crystal	symmetry	method	shear modulus [GPa]	Young's modulus [GPa]	Poisson ratio	density [g/cm³]	hydrostatic bulk modulus [GPa]	universal anisotropy index
tetragonal Y$_4$La$_2$Ge$_3$O$_2$	I4/mmm, No. 139	DFT (r2SCAN)	49.4	124	0.25	5.72	81.8	0.41
tetragonal Rh$_4$CaSr$_2$As$_3$	P-4m2, No. 115	DFT (r2SCAN)	44.3	116	0.31	7.23	102	0.22